DFT results

Cu3AsTe4 [I-42m], Ge substituting for As, 1 in 4 / DFT-r2SCAN / substitution energy -0.66 eV
Y₂Pt₄NiGa₃ [C222, orthorhombic] / SG4 / near-Fermi-level density of states (DOS, window half-width ≈ 0.4 eV) 0.555 states/eV per atom
SnGeSi₁₄ [P1, triclinic], neutral silicon vacancy (site 11 of 14), 48-atom cell, μi = μi(pure element) / MACE-MPA-0 (machine-learned potential) / defect formation enthalpy ΔHf 2.71 eV
Sr₄CaB₃N₆ [Im3̄m, cubic], phosphorus replacing nitrogen, substituted fraction x = 1/12 / SevenNet-l3i5 (machine-learned potential) / substitution energy 1.66 eV